Computed values

Crystal; Case; Theory; Remark; In 1s binding energy shift in the initial-state approximation, relative to the In mean in the pristine film [eV]; Initial-state contribution to the In 1s binding energy shift, referenced to the same atom with no defect present [eV]
amorphous oxide with a metal composition of In:Ga:Zn = 3:2:1; "In atom (bonded to 5 O; 3.77 Å from the defect) at an O vacancy (charge +2; the missing O was bonded to 1 In, 1 Ga and 2 Zn; nearest metals Ga at 2.3 Å, Zn at 2.3 Å, Zn at 2.5 Å, In at 2.6 Å and Zn at 3.1 Å)"; DFT (r2SCAN); "not checked against measurements; a learned potential made the glass; without the cell's charged background, about 0.2 eV higher per unit of positive charge; with the core hole its sign may differ"; 0.46; 0.40
indium gallium oxide (amorphous, 2 In per 1 Ga); "In atom (bonded to 5 O; 2.90 Å from the defect) at interstitial H (charge -1; as a hydroxyl; nearest metals Ga at 2.5 Å, In at 2.5 Å, In at 2.9 Å, In at 2.9 Å and Ga at 2.9 Å)"; DFT (r2SCAN); "not checked against measurements; a learned potential made the glass; metals trap two of the electrons, and in HSE06 such forms are almost never as stable as charge +1; includes a lasting rearrangement of the glass; without the cell's charged background, about 0.2 eV higher per unit of positive charge; with the core hole its sign may differ"; 0.03; 0.02